Within ωB97M-V/SMD//B3LYP-D4 with no outer waters, [Au(C3H4N2)(OH)] in water (linear, singlet, ligand bound by 1 ring N, protonated at ring N; ligand, in any protonation state: imidazole) is found to have a partial charge on Au from IAO population analysis of 0.46 e, an intrinsic atomic orbital charge on the imidazole ligand of 0.24 e, a net charge of the coordinated OH group in the intrinsic atomic orbital basis of -0.71 e and a net atomic charge of the most positive H from IAO population analysis of 0.379 e.